Crystal, System, Theory, Remark, Result
neutral Ne atom interacting with a neutral Zr atom in vacuum, "lowest electronic state found, spin-unrestricted", scalar-relativistic r2SCAN, "spin-contaminated, so the true ground state's may differ", twice the total spin projection (2S_z) at 1.1 Å 0.00; twice the total spin projection (2S_z) at 1.2 Å 0.00; twice the total spin projection (2S_z) at 1.3 Å 0.00; twice the total spin projection (2S_z) at 1.4 Å 0.00; twice the total spin projection (2S_z) at 1.5 Å 0.00; twice the total spin projection (2S_z) at 1.6 Å 2
neutral Ba atom interacting with a neutral Re atom in vacuum, "lowest electronic state found, spin-unrestricted", scalar-relativistic MP2, unlike r2SCAN's, twice the total spin projection (2S_z) at 2 Å 1
neutral As atom interacting with a neutral Te atom in vacuum, "lowest electronic state found, spin-unrestricted", scalar-relativistic Hartree-Fock, the basis may hold a barely bound electron too tightly; unlike r2SCAN's, twice the total spin projection (2S_z) at 0.4 Å 3
neutral Zn atom interacting with a neutral Zr atom in vacuum, "lowest electronic state found, spin-unrestricted", scalar-relativistic r2SCAN, -, twice the total spin projection (2S_z) at 1.3 Å 4; twice the total spin projection (2S_z) at 1.4 Å 4; twice the total spin projection (2S_z) at 1.5 Å 4; twice the total spin projection (2S_z) at 1.6 Å 4; twice the total spin projection (2S_z) at 1.8 Å 4; twice the total spin projection (2S_z) at 2 Å 4
neutral Y atom interacting with a neutral Au atom in vacuum, "lowest electronic state found, spin-unrestricted", scalar-relativistic ωB97M-V, unlike r2SCAN's, twice the total spin projection (2S_z) at 0.6 Å 2
neutral V atom interacting with a neutral La atom in vacuum, "lowest electronic state found, spin-unrestricted", scalar-relativistic PBE0, unlike r2SCAN's, twice the total spin projection (2S_z) at 1.3 Å 2; twice the total spin projection (2S_z) at 1.4 Å 2; twice the total spin projection (2S_z) at 1.5 Å 2; twice the total spin projection (2S_z) at 1.6 Å 2; twice the total spin projection (2S_z) at 1.8 Å 2
neutral Kr atom interacting with a neutral Hg atom in vacuum, "lowest electronic state found, spin-unrestricted", scalar-relativistic PBE0, unlike r2SCAN's, twice the total spin projection (2S_z) at 0.45 Å 2; twice the total spin projection (2S_z) at 0.7 Å 0.00
neutral Mg atom interacting with a neutral Os atom in vacuum, "lowest electronic state found, spin-unrestricted", scalar-relativistic Hartree-Fock, unlike r2SCAN's, twice the total spin projection (2S_z) at 0.6 Å 2; twice the total spin projection (2S_z) at 0.9 Å 2; twice the total spin projection (2S_z) at 1.3 Å 2; twice the total spin projection (2S_z) at 1.5 Å 4; twice the total spin projection (2S_z) at 1.6 Å 4; twice the total spin projection (2S_z) at 1.8 Å 4